Simulation summary

Task: estimate the LAK on r2SCAN geometries result for molybdenum-doped GeO2 in the rutile (P42/mnm) structure (Mo on 2.08% of Ge sites, 7.5×10²⁰ Mo atoms per cm³) (periodic neutral impurities, r2SCAN lattice of the undoped host, spin-orbit coupling neglected) (remark: not checked against measurements).
Answer: average position of the lowest minority-spin Mo d state in the conduction band above E_VBM 3.83 eV, lower edge of the lowest minority-spin Mo d band in the conduction band relative to the VBM 3.71 eV, top of the lowest Mo d level in the minority-spin channel of the conduction band above the valence band maximum 3.90 eV, occupancy of the lowest Mo d level in the conduction band, minority spin 0.0 % and localisation on the Mo atom of the lowest minority-spin Mo d band in the conduction band 79 %